Simulation summary

At the DFT (PBEsol) level, B₂Si₃GeP₂ (C2) (remark: doubtful) shows a mean electron mass of 0.32 electron masses.
At the PBEsol+D3(BJ) level, AuBO₂ (I-42d) shows a computed band gap of 0.0 eV.
According to M06-2X, SiSSe (I2₁2₁2₁) has a computed band gap of 5.9 eV.
According to DFT (LDA), 1T-VS2 (P-3m1) (-1.2% uniaxial strain along [11-20]) has a net moment of 0.0 μB per atom.
At the MS1 level, GeSiO₄ (P222₁) shows a computed band gap of 5.1 eV.
According to r²SCAN+SOC, LaYRh₂ (Pm) has a volume of 22 Å³ per atom.
At the WC level, Ca2La4Sn2PN (I4/mmm) shows a volume of 28 Å³ per atom.
At the PET-OMat-S (machine-learned potential) level, LaCo2Ga2B (P4/mmm) (+2.25% shear strain between [100] and [001]) (remark: without LO-TO splitting) shows a top optical phonon of 528 cm⁻¹.